compound  space group  theory  ε″ (interband, 3 eV)  ε″ (interband, 5 eV)
Y3ZrAl8  P3m1  r²SCAN  20  8.9